Simulation summary

| compound | symmetry | case | method | remark | result |
|---|---|---|---|---|---|
| splitting of the germanium model compound Ge(GeH3)(OH)2-GeH3 at the Ge-Ge bond by the NH2O⁻ anion in water | - | 3 further explicit waters, etchant at 1 mol/L, associative path | r2SCAN-D4/SMD//B3LYP-D4 | this method missed its lab check | Gibbs energy of the reactant complex relative to the separated reactants (25 °C) -10.0 kJ/mol; Gibbs energy of the first intermediate relative to the separated reactants (adduct, 25 °C) 6.9 kJ/mol; Gibbs energy of the second transition state relative to the separated reactants (Ge-Ge breaks, 25 °C) 51.9 kJ/mol; Gibbs energy of the second intermediate relative to the separated reactants (with the bond broken and a new group on the center, 25 °C) 40.6 kJ/mol; Gibbs energy of the third transition state relative to the separated reactants (H transfer, 25 °C) 56.3 kJ/mol; Gibbs energy of the product complex relative to the separated reactants (25 °C) -2.3 kJ/mol |
| gas-phase dissociation GeMe3(O2CH)⁻ (in loosely held pieces) → GeMe3⁻ + O2CH | - | - | ωB97M-V//ωB97X-D3(BJ) | not checked against measurements; the ion is at best metastable | dissociation energy at 0 K 2.80 eV |
| bare Cu(111) versus methylated amorphous SiO2 (a model of SiOCH), with 2.8 Si-CH3 and 1.4 OH per nm² | - | initial uptake of bis(ethylcyclopentadienyl)ruthenium after the inhibitor hexafluoroacetylacetone (enol) (100 Pa; a full layer wherever it stays), precursor at 10 Pa | transition-state theory on rev-vdW-DF2//r2SCAN+rVV10 (no better than guessing on published processes) | this method missed its lab check on sticking probabilities; first steps on ideal surfaces, not a film's selectivity; one patch of a glass that a learned potential made; the limits are for a further step that takes 1 s or no time; the slab may have a lower form; this approach missed its lab check on selectivity; uptake on Cu(111) may be too high; uptake on SiOCH may be too high | lower limit of log10 of the uptake rate on Cu(111) over that on SiOCH (150 °C) 12.1; lower limit of log10 of the uptake rate on Cu(111) over that on SiOCH (250 °C) 11.2; lower limit of log10 of the uptake rate on Cu(111) over that on SiOCH (350 °C) 8.9; upper limit of log10 of the uptake rate on Cu(111) over that on SiOCH (150 °C) 17.2; upper limit of log10 of the uptake rate on Cu(111) over that on SiOCH (250 °C) 13.0; upper limit of log10 of the uptake rate on Cu(111) over that on SiOCH (350 °C) 10.4 |
| gaseous HCOOH | - | name: formic acid | B2GP-PLYP-D3(BJ)//ωB97X-D3(BJ) | - | vertical ionization energy 11.54 eV; adiabatic ionization energy 11.23 eV |
| (La, Al) co-substituted perovskite SrTiO3 (1 La on Sr sites and 1 Al on Ti sites per 4 formula units) | - | lowest arrangement found, (111) film at 0% biaxial strain, space group P1 | HSE06 on r2SCAN+rVV10 geometries | not checked against measurements; for one orientation of the dopants | computed band gap 3.50 eV |
| the aqueous cleavage of the Si-C bond of SiF3-CH3 (a cluster model of a low-k organosilicate) by NH2O⁻ | - | 3 further explicit waters, etchant at 1 mol/L, associative path | DLPNO-CCSD(T)/CBS//B3LYP-D4 plus ωB97M-V/SMD solvation | this method missed its lab check | Gibbs energy barrier at 25 °C (largest rise from the reactants or any minimum reached first) 136.5 kJ/mol; log10 of the Eyring rate per bond in s⁻¹ (25 °C, 1 mol/L of etchant) -11.1 |
| Hf0.5Zr0.5O2 in the orthorhombic Pbcn structure with 3.12% Mg on the cation sublattice and 1.56% charge-compensating vacancies on the O sublattice | - | stress-free, one quasi-random Zr16Hf15MgO63 cell | r2SCAN+rVV10 | - | effective coordination number of O 2.9; mean bond length of O 2.085 Å |
| amorphous InGaZnO4 with a low mass density of 4.75 g cm⁻³ | - | O atom (bonded to 2 In and 1 Ga; 3.85 Å from the defect) at an O vacancy holding one H (charge +1; as H on metal; the missing O was bonded to 2 Ga and 1 Zn; nearest metals Zn at 2.0 Å, Ga at 2.5 Å, Ga at 3.3 Å, In at 3.6 Å and In at 3.7 Å) | r²SCAN | not checked against measurements; a learned potential made the glass; includes a lasting rearrangement of the glass; without the cell's charged background, about 0.2 eV higher per unit of positive charge; with the core hole its sign may differ | initial-state O 1s binding-energy shift (relative to its element's mean in the defect-free film) -0.39 eV; initial-state O 1s binding-energy shift (relative to the same atom without the defect) 0.06 eV |
| pristine m-HfO2(-111) | - | ordered monolayer of the sulfonic acid C10H5F17O3S (R-SO3H → RSO3* + H*, R = 1H,1H,2H,2H-perfluorodecyl, H* on a surface anion), 2.29 molecules per nm², 1 per cell | optB88-vdW on rev-vdW-DF2 geometries | this kind of calculation missed its lab check; such changes were mostly too negative | change in work function on coating (the step in the vacuum level, with no band bending) -0.35 eV |
| gas-phase dissociative ionization e⁻ + MgH(NMe2) → Mg(NMe2) + H⁺ + 2 e⁻ | - | - | r2SCAN-D4//ωB97X-D3(BJ) | not checked against measurements | thermochemical threshold energy at 0 K 16.42 eV |
| Ru adatom on freestanding h-BN (monolayer) with a four-atom pore, made by removing one N and its three neighbours, with each of the 6 rim atoms capped by a single H | - | where it lands, in a periodic sheet of 74 atoms | r2SCAN+rVV10 | - | highest filled level relative to the vacuum (on the atom's side) -4.07 eV; lowest empty level relative to the vacuum (on the atom's side) -2.74 eV |
| gas-phase reaction RuH2(PF3)4 → Ru(PF3)4 + H2 | - | - | PBE0-D3(BJ) | not checked against measurements | reaction enthalpy at 298 K 156.1 kJ/mol; reaction entropy at 298 K and 1 bar 113 J/(mol K) |
| B on Si's site with added H near the interface of amorphous SiO2 on amorphous InGaZnO4 (model 2) | - | 3.0 Å into the amorphous SiO2 from interface 1 | HISS | one site in one model; not checked against measurements | binding energy (positive if bound) relative to a free H atom (charge +1 before and after) 4.08 eV; binding energy (positive if bound) relative to a free H atom (charge 0 before and after) 5.48 eV; binding energy (positive if bound) relative to a free H atom (Fermi level at the VBM of amorphous InGaZnO4) 4.58 eV |
| NiI2 on Ni-terminated δ-Ni2Si(100), axes b < a < c | - | - | rev-vdW-DF2 | some starts fell apart, so it may be short-lived | shortest bond from adsorbate Ni to surface Si 2.28 Å; shortest bond from adsorbate Ni to surface Ni 2.50 Å; shortest bond from adsorbate I to surface Ni 2.64 Å; shortest bond from adsorbate I to surface Si 3.10 Å; longest Ni-I bond length within the adsorbate 2.59 Å |
| clean GaN(0001)-(2×2) with Ga adatoms | - | reaction AlCl3(g) → AlCl2* + Cl* (dissociative adsorption; AlCl2 goes to the Ga adatom and Cl to the Ga rest atom) at an adatom and the nearest rest atom (bare Ga and bare Ga), 1.05 nm² cell | r2SCAN+rVV10 | - | zero-point correction to the adsorption energy before reaction 0.03 eV |
| gaseous GeHF2Cl⁺ | - | doublet, cation of: chlorodifluorogermane | ωB97X-D3(BJ) | - | F-Ge-F angle 112 degrees; smallest F-Ge-H angle 120 degrees; largest F-Ge-H angle 121 degrees |
| clean (0001) surface of ruthenium | - | tetrakis(tert-butoxo)hafnium adsorbed on a full inhibitor layer of acetylacetone (enol) (bound by Hacac → C5H7O2* + ½ H2; 2.5 per nm²), 1.57 nm² cell | rev-vdW-DF2//r2SCAN+rVV10 | not checked against measurements | molecular adsorption energy (negative if bound) -0.99 eV |
| gaseous CoCl2(NMe3) | - | - | ωB97M(2)//PBE0-D3(BJ) | - | energy of the broken-symmetry doublet relative to the quartet 64.6 kJ/mol |
| 3C-SiC | F-43m | interstitial H, 3C polytype, charge -1, Td symmetry | r²SCAN | - | mean distance from H to 4 Si neighbours (for the defect's H) 1.811 Å; net spin moment 0 μB |
| gas-phase dissociation AlMe2(OPh)⁻ → AlMe(OPh)⁻ + CH3 | - | - | ωB97M-V//ωB97X-D3(BJ) | not checked against measurements | dissociation energy at 0 K 2.27 eV |
| aqueous cleavage of the Si-O bond of Si(OCH3)2(CH2OC(O)(C(CH3)(=CH2)))-OCH3 by acid hydrolysis with H3O⁺ | - | 3 further explicit waters, etchant at 1 mol/L, associative path | LC-ωPBE-D3(BJ)/SMD//B3LYP-D4 | this method missed its lab check; the change with temperature is unreliable; probably too high, as the hydronium must stay beside the bond | log10 of the Eyring rate per bond in s⁻¹ (80 °C, 1 mol/L of etchant) 1.3; log10 of the Eyring rate per bond in s⁻¹ (160 °C, 1 mol/L of etchant) 1.5 |
| gas-phase reaction LaPh3 → LaPh2 + Ph | - | - | a collision-limit estimate on ωB97M-V//PBE0-D3(BJ) | not checked against measurements | log10 of an upper bound on the high-pressure rate constant in s⁻¹ (200 °C) -18.2; log10 of an upper bound on the high-pressure rate constant in s⁻¹ (300 °C) -11.8; log10 of an upper bound on the high-pressure rate constant in s⁻¹ (400 °C) -7.2 |
| Al(CH3)2Br adsorbed on Mo(111) | - | - | detailed balance with unit sticking on optB88-vdW//rev-vdW-DF2 | the same calculation in rev-vdW-DF2 missed its lab check on binding energies | log10 of the desorption rate constant in s⁻¹ (200 °C) -15.3; log10 of the desorption rate constant in s⁻¹ (300 °C) -9.4; log10 of the desorption rate constant in s⁻¹ (400 °C) -5.3 |
| OH-terminated α-cristobalite SiO2(101) bearing 4.9 single Si–OH groups per square nanometer | - | O atom (in C4H9AlO; bonded to C and Al; accepting an H bond from O) of the adsorbed product of the step O-AlMe(OiPr)* + H → O-AlMe(OCMe2)* + H2 (earlier: AlMe2(OiPr) monomer binds at O-H and loses Me as CH4), coverage 0.61 per nm² | r2SCAN on r2SCAN+rVV10 geometries | the product may have lower forms | Bader charge of O (ground state) -1.39 e; Bader charge of O (with the core hole, counting its charge) -0.79 e; adsorbate's gain of Bader electrons with the core hole (which overstates the charge transfer) 0.12 |